[r2SCAN] KNa2InF6 (space group R3): formation energy = -2.94 eV per atom
[r2SCAN] Zn2Cu3Ba (space group Cmcm, orthorhombic): bulk modulus = 67 GPa